Computed values

Calculations on gallium incorporated on the antimony sublattice (Ga_Sb) in Hf4SbAs2P [P-6m2] (substituted fraction x = 1/4) with r2SCAN+D3(BJ)+SOC (remark: doubtful: it includes the strain energy of another functional's geometry) yield a substitution energy E_sub of 0.90 eV.
Calculations on bismuth incorporated on the lead sublattice (Bi_Pb) in PbClBr [Pnma] (substituted fraction x = 1/8) with r2SCAN meta-GGA yield a substitution energy E_sub of 2.19 eV.
Calculations on iron incorporated on the palladium sublattice (Fe_Pd) (next to 4 Pd, 3 Zn and 4 Zr) in Zr2Pd4ZnAl intermetallic [P-3m1] (substituted fraction x = 1/16) with MACE-MPA-0 (machine-learned potential) yield a substitution energy E_sub of 1.49 eV.
Calculations on lead incorporated on the gallium sublattice (Pb_Ga) in ZrAuGa intermetallic [Pnma] (substituted fraction x = 1/8) with r2SCAN+rVV10 (remark: doubtful: it includes the strain energy of another functional's geometry) yield a substitution energy E_sub of 1.63 eV.
With HSE06 hybrid DFT, we obtain for scandium incorporated on the niobium sublattice (Sc_Nb) (site 1 of 5) in TiNb10 intermetallic [C2/m] (substituted fraction x = 1/30) (remark: doubtful: it includes the strain energy of another functional's geometry) a substitution energy E_sub of 0.52 eV.
Calculations on cadmium incorporated on the zinc sublattice (Cd_Zn) in LiNbO3-type zinc metatitanate (substituted fraction x = 1/8) with r2SCAN+rVV10 yield a substitution energy E_sub of 0.89 eV.
With HSE06 hybrid DFT, we obtain for lutetium incorporated on the yttrium sublattice (Lu_Y) (12-fold site) in Y4O (yttrium oxide) [Pm-3m] (substituted fraction x = 1/32) a substitution energy E_sub of -0.07 eV.
With r2SCAN-L, we obtain for tantalum incorporated on the zirconium sublattice (Ta_Zr) (13-fold site) in Zr6RuBi2 intermetallic [P31m] (substituted fraction x = 1/18) (remark: doubtful: it includes the strain energy of another functional's geometry) a substitution energy E_sub of 1.45 eV.
Calculations on zinc incorporated on the gold sublattice (Zn_Au) in Au2AgIn2Sn intermetallic [P-4m2] (substituted fraction x = 1/8) with OFR2 (remark: doubtful: it includes the strain energy of another functional's geometry) yield a substitution energy E_sub of 0.57 eV.
Calculations on antimony incorporated on the tungsten sublattice (Sb_W) (site 2 of 2) in Nb2W2S7Te [P3m1] (substituted fraction x = 1/6) with rev-vdW-DF2 (remark: doubtful: it includes the strain energy of another functional's geometry) yield a substitution energy E_sub of 4.34 eV.
Calculations on Au substituting for Mg in BaMgF4 [Cmcm] (1 in 4) with HSE06 hybrid DFT yield a substitution energy E_sub of 9.03 eV.
Calculations on germanium incorporated on the antimony sublattice (Ge_Sb) in Y8Sb3Te4S [R-3m] (substituted fraction x = 1/6) with HSE06 hybrid DFT (remark: doubtful: it includes the strain energy of another functional's geometry) yield a substitution energy E_sub of 0.07 eV.